First-principles data

IrPt2Al4 (C2/m, #12); HISS; calculated energy band gap 0.00 eV
(11-20)-oriented Pb2CGe surface (R3m, #160), 6.1 Å film; LDA; calculated energy band gap 0.00 eV
YNi3Si2 (P6/mmm, #191); HSE06; calculated energy band gap 0.00 eV
(100)-oriented Ca2CuF8 surface (C2/m, #12), 4.4 Å film; PBEsol+DMFT; calculated energy band gap 0.83 eV
ZnCd2Te3 (Cmc21, #36); HSE06; calculated energy band gap 1.73 eV
(010)-oriented Ti3MoC4 surface (C2/m, #12), 4.6 Å film; HSE06; calculated energy band gap 0.00 eV
(001)-oriented NiNbO4 surface (C2/m, #12), 6.1 Å film; HSE06; calculated energy band gap 1.24 eV
Ca5Zn4Ge (P4/mmm, #123); HSEsol; calculated energy band gap 0.00 eV
(110)-oriented TaPtCuZn surface (F-43m, #216), 8.7 Å film; PBEsol; calculated energy band gap 0.00 eV
PtAg3, (010) film, about 8 Å thick ({110} on the underlying cubic axes), with Au for the outermost Ag; HSE06; calculated energy band gap 0.00 eV
(10-10)-oriented La3Pt2NiSn3 surface (P-62m, #189), 6.6 Å film; HSEsol; calculated energy band gap 0.00 eV
(110)-oriented ScZrPtPd surface (F-43m, #216), 9.3 Å film; HSE06; calculated energy band gap 0.00 eV
(110)-oriented Rh5Cu surface (C2/m, #12), 6.8 Å film; AM05; calculated energy band gap 0.00 eV
Ni8N (Fm-3m), (111) surface, 8.2 Å film; HISS; calculated energy band gap 0.00 eV
(11-20)-oriented MgLa2NbO6 surface (R-3, #148), 11.4 Å film; r2SCAN; calculated energy band gap 0.55 eV
(001)-oriented InGa2AlSe6 surface (C2/c, #15), 13.0 Å film; PBEsol; calculated energy band gap 0.99 eV
Hf2WIrO8 (Cmm2), (010) surface, 10.2 Å film; HSE06; calculated energy band gap 0.00 eV
HgTlCl, (100) film, about 9 Å thick (on the ordered crystal's own axes), with Br for the outermost Cl; HSE06; calculated energy band gap 1.46 eV
NaCu3ZrTeSeS2 (Cm, #8); DD-RSH-CAM+SOC; calculated energy band gap 2.94 eV
WTiO4 (Pmc21); LDA; calculated energy band gap 0.00 eV
HfZrIr2Sb2 (P-42m); HSE06; calculated energy band gap 0.00 eV
(010)-oriented Ca2Pd2Bi surface (C2/c, #15), 11.3 Å film; r2SCAN; calculated energy band gap 0.00 eV
PtNiAgAl3 (P3m1); EV93; calculated energy band gap 0.00 eV
(100)-oriented GaAl4N5 surface (I-4, #82), 7.0 Å film; HSE06; calculated energy band gap 1.62 eV